Computed values

With PBEsol, we obtain for a W(Ta) center in LiNbO3-type LiTaO3 (1 out of 8) a ΔE_sub of 3.37 eV.

With PBEsol, we obtain for a (110) film of InSb (about 9 Å thick, with Bi for the outermost Sb) a calculated band gap E_g of 0.50 eV.

With r²SCAN, we obtain for a Hf(Ti) center (14-fold site) in Ti (space group Cmmm, no. 65) (+3% (10-10) epitaxial strain, dopant fraction 1/36) a DOS within ~0.4 eV of E_F of 1.028 states/eV per atom.

With HSE06, we obtain for Ba4HfZrPb2O12 (space group I4/mmm) a calculated band gap E_g of 1.51 eV.

Calculations on HfTiN (010) (space group Cmmm, no. 65) (film thickness 14.9 Å) with rev-vdW-DF2 yield a calculated band gap E_g of 0.00 eV.

Calculations on ordered Sb2Se1.5Te1.5 (space group Pm, no. 6) with r2SCAN+D3(BJ) yield a calculated smallest direct gap of 0.468 eV.

With LDA, we obtain for ordered Hf0.5Zr0.5O2 (010) (space group Pc, no. 7) (film thickness 15.1 Å) an electron affinity (EA) of 3.72 eV.

With r²SCAN, we obtain for a V(Bi)[0] center in C15 CsBi2 (24-atom host supercell, Cs-rich regime) (remark: doubtful) a formation enthalpy of 0.11 eV.